Simulation summary

| Compound | System | Theory | Remark | Result |
|---|---|---|---|---|
| the reaction CH2NH2* → CH2* + NH2* on Si-terminated hexagonal MoSi2(10-11) | - | optB88-vdW//rev-vdW-DF2 | not checked against measurements; the surface itself rearranges | surface reaction energy ΔE, each adsorbate in its own cell -1.14 eV |
| La2Si2O7 in the amorphous state | reaction Si-O + H2O → Si-OH + H-O of one molecule with one Si-O bond, lowest among the bonds of this kind examined | PBE0-D3(BJ) on r2SCAN+rVV10 geometries | the same calculation in r2SCAN+rVV10 missed its lab check on reaction energies; a learned potential made the glass; the search is unsure in glasses with a metal | energy change on reaction, starting from the free gas and the gas-free glass (negative when favoured) -1.24 eV |
| Al(C2H5)F(ads) → Al(C2H5)(ads) + F(ads) on CoAl(110) with mixed Al/Co termination | - | rev-vdW-DF2 | this method puts whole depositions too far uphill | surface reaction energy ΔE, each adsorbate in its own cell 0.56 eV |
| H2O* + I* → HI* + OH* step on the (0001) surface of Co | - | r2SCAN+rVV10//rev-vdW-DF2 | not checked against measurements | surface reaction energy ΔE, each adsorbate in its own cell 1.32 eV |
| amorphous SiO2 with a free OH density of 1.4 nm⁻² | etch step (*O)3Si(OH) + HCl(g) → (*O)3SiCl + H2O(g) (HCl replacing OH), surface Si with pre-reaction bonds to O of 1.62, 1.64, 1.64 and 1.66 Å, of which the 1.62 Å one breaks, lateral cell area 1.45 nm² | HSE06-D3(BJ)//r2SCAN+rVV10 | not checked against measurements; one patch of a glass that a learned potential made; one site of one small amorphous model; other bonds change too; the surface is metastable, as it has a lower form | ΔE_rxn with reactants and products at infinite separation 0.07 eV; reaction energy before product desorption (relative to isolated reactants) -0.25 eV; energy required to desorb the volatile reaction product 0.32 eV |
| the reaction Mo(N(CH3)2)4* → Mo(N(CH3)2)3* + N(CH3)2* on Mo/N-terminated β-Mo2N(001) | - | r2SCAN+rVV10//rev-vdW-DF2 | this method puts whole depositions too far uphill; may include the slab's own magnetism | surface reaction energy ΔE, each adsorbate in its own cell -1.14 eV |
| the reaction Al(CH3CH(CH3)O)I* → Al(CH3CH(CH3)O)* + I* on Al-terminated Al3Ti(110) | - | rev-vdW-DF2 | this method puts whole depositions too far uphill | surface reaction energy ΔE, each adsorbate in its own cell 0.76 eV |
| surface reaction SiCl2CH3_ads → CH3_ads + SiCl2_ads on C54 TiSi2(111), Si termination | - | RPBE//rev-vdW-DF2 | not checked against measurements | surface reaction energy ΔE, each adsorbate in its own cell 0.32 eV |
| WO2Cl2* + Si* → WO2Cl* + SiCl* step on the (110) surface of W | - | RPBE//rev-vdW-DF2 | this method puts whole depositions too far uphill; a pose with a barely broken bond is lower | surface reaction energy ΔE, each adsorbate in its own cell -0.45 eV |
| Al(CH3)3Cl(ads) → Al(CH3)3(ads) + Cl(ads) on RhAl(110) with mixed Al/Rh termination | - | r2SCAN+rVV10//rev-vdW-DF2 | this method puts whole depositions too far uphill; a pose with a barely broken bond is lower | surface reaction energy ΔE, each adsorbate in its own cell -0.49 eV |
| CCHCHCC* fragmentation step giving CHCC* + CHC* on an Mo(110) slab | - | rev-vdW-DF2 | not checked against measurements | surface reaction energy ΔE, each adsorbate in its own cell -0.28 eV |
| bare TiN film surface, (100) orientation | reaction Hf(NMe2)3* → Hf(NMe2)2* + NMe2* (further dissociation; following Hf(NMe2)4 → Hf(NMe2)3* + NMe2*; the grafted Hf is bonded to one N of the surface), cell cross-section 1.16 nm² parallel to the surface | RPBE//r2SCAN+rVV10 | not checked against measurements; its electronic state is in doubt | reaction energy for forming the product at the most favorable site found 1.81 eV |
| SiBCN (amorphous, 8 at% H, model formula Si28B24N54C8H10) | reaction Si-C + NH3 → Si-NH2 + H-C of one molecule with one Si-C bond, scission of a representative 1.81 Å bond, with 2 N and 2 C around the attacked silicon and 2 B and 2 Si around the leaving carbon, whose other bonds lie 81°, 104° and 132° from it | PBE0-D3(BJ) on r2SCAN+rVV10 geometries | the same calculation in r2SCAN+rVV10 missed its lab check on reaction energies; the glass is a bond-switching model; other bonds change too; this glass's gap and easiest reactions may be those of defects; the attacked bond doesn't fully break | energy change on reaction, starting from the free gas and the gas-free glass (negative when favoured) 2.72 eV |
| CH2CHCHCH2O(ads) → CH2CHCHCHO(ads) + H(ads) on the Ir(211) surface | - | rev-vdW-DF2 | not checked against measurements | surface reaction energy ΔE, each adsorbate in its own cell -0.67 eV |
| CHCHCHCHCHC(ads) → CHCHCCHCHC(ads) + H(ads) on the Ni(111) surface | - | RPBE//rev-vdW-DF2 | not checked against measurements | surface reaction energy ΔE, each adsorbate in its own cell 0.13 eV |
| reaction H2* → 2 H* on Ru(0001) precovered with 0.6 cymene per nm² | 1.59 nm² cell, cymene: p-cymene | rev-vdW-DF2 | not checked against measurements | surface reaction energy ΔE, each adsorbate in its own cell -0.64 eV |
| reaction Sc(Me-amd)3* + H* → Sc(Me-amd)2* + HMe-amd* on Al/Sc-terminated Al3Sc(111) | HMe-amd: N,N'-dimethylacetamidine, Me-amd: N,N'-dimethylacetamidinate | RPBE//rev-vdW-DF2 | this method puts whole depositions too far uphill | surface reaction energy ΔE, each adsorbate in its own cell -0.02 eV |
| fragmentation of surface-bound SiH2N(C(CH3)(NCH(CH3)2))(CH(CH3)2) into surface-bound SiHN(C(CH3)(NCH(CH3)2))(CH(CH3)2) and one H adatom on silicon-terminated NiSi2(111) | - | r2SCAN+rVV10//rev-vdW-DF2 | not checked against measurements | surface reaction energy ΔE, each adsorbate in its own cell -0.01 eV |
| reaction Ta(N(CH3)2)5* → Ta(CH3NCH2)(N(CH3)2)4* + H* on Si-terminated TaSi2(10-12) | - | r2SCAN+rVV10//rev-vdW-DF2 | this method puts whole depositions too far uphill | surface reaction energy ΔE, each adsorbate in its own cell -0.76 eV |
| slab of Si(110) whose top-layer atoms are each capped with one F | etch step (*Si)SiF3 → *SiF + SiF2(g) (SiF2 leaving; once the site has reacted with 2 F2), computational cell spanning 1.25 nm² in the surface plane | r2SCAN+rVV10 | this method missed its lab check on desorption; may include the relief of strain in an etched pit | reaction energy ΔE with the products at infinite separation 1.32 eV; energy required to desorb the volatile reaction product 0.28 eV |
| HfAl2O5 in the amorphous state | reaction Al-O + HF → Al-F + H-O of one molecule with one Al-O bond, breaking one 1.88 Å bond picked to give a low-energy product, where the target Al has 6 bonds to O and the outgoing O has 3 to Al, the breaking one meeting the others at 89° and 120° | rev-vdW-DF2 on r2SCAN+rVV10 geometries | the same calculation in r2SCAN+rVV10 missed its lab check on reaction energies; a learned potential made the glass; other bonds change too; the search is unsure in glasses with a metal; the molecule falls apart with no barrier; includes a lasting rearrangement of the glass | energy change on reaction, starting from the free gas and the gas-free glass (negative when favoured) -1.34 eV |
| silicon-rich hydrogenated amorphous silicon nitride (SiN:H) with 13% H (modelled as Si52N56H16) | reaction Si-Si + HF → Si-F + H-Si of one molecule with one Si-Si bond, lowest found in a search over such bonds | rev-vdW-DF2 on r2SCAN+rVV10 geometries | the same calculation in r2SCAN+rVV10 missed its lab check on reaction energies; the glass is a bond-switching model | energy change on reaction, starting from the free gas and the gas-free glass (negative when favoured) -1.37 eV |
| GeS2 in the amorphous state | reaction Ge-S + H2O → Ge-OH + H-S of one molecule with one Ge-S bond, attack on Ge bonded to 4 S, cleaving one typical 2.23 Å bond to S that bridges 2 Ge at 109° | r2SCAN+rVV10 | this method missed its lab check on reaction energies; a learned potential made the glass | energy change on reaction, starting from the free gas and the gas-free glass (negative when favoured) 0.40 eV |
| reaction NH3* + I* → NH2* + HI* on Ni-terminated δ-Ni2Si(100) (axes b < a < c) | - | r2SCAN+rVV10//rev-vdW-DF2 | not checked against measurements | surface reaction energy ΔE, each adsorbate in its own cell 1.71 eV |